Simulation summary

## MnFeCo3Ni3 in Cmmm
MEAM (force field) results
polycrystalline shear wave velocity: 3.091 km s⁻¹
Debye temperature from elastic constants: 459.9 K

## VPt3 in Pmmn
r²SCAN results
polycrystalline shear wave velocity: 2.145 km s⁻¹
Debye temperature from elastic constants: 294.2 K

## HfZrO2Se2 in Pmm2
PBEsol results
polycrystalline shear wave velocity: 2.879 km s⁻¹
Debye temperature from elastic constants: 353.9 K

## TiNi6Ge6 in P6/mmm
PBEsol results
polycrystalline shear wave velocity: 3.043 km s⁻¹
Debye temperature from elastic constants: 432.7 K

## ReNi5Al in P4/mmm
HSE06 results
polycrystalline shear wave velocity: 2.109 km s⁻¹
Debye temperature from elastic constants: 308.5 K

## YRu2Hg3 in P6/mmm, same cell size and shape as YRu2Zn3
r²SCAN results
polycrystalline shear wave velocity: 2.469 km s⁻¹
Debye temperature from elastic constants: 326.6 K

## Sr2CoPt3Si4 in P-4m2
PBEsol results
polycrystalline shear wave velocity: 2.448 km s⁻¹
Debye temperature from elastic constants: 314.3 K

## C4H4I2ZnN2 in Imma
rVV10 results
polycrystalline shear wave velocity: 1.516 km s⁻¹
Debye temperature from elastic constants: 204.7 K

## LiAgHgSnS3Te in Cc
PET-OMat-S (machine-learned potential) results
polycrystalline shear wave velocity: 1.531 km s⁻¹
Debye temperature from elastic constants: 170.8 K

## MnCo2Tl3 in P4/mmm
PBEsol results
polycrystalline shear wave velocity: 1.538 km s⁻¹
Debye temperature from elastic constants: 202.1 K

## CdHg3MgSe5 in C222
MACE-MPA-0 (machine-learned potential) results
polycrystalline shear wave velocity: 1.468 km s⁻¹
Debye temperature from elastic constants: 157.8 K

## OsP4 in C222_1
PBEsol results
polycrystalline shear wave velocity: 4.160 km s⁻¹
Debye temperature from elastic constants: 551.1 K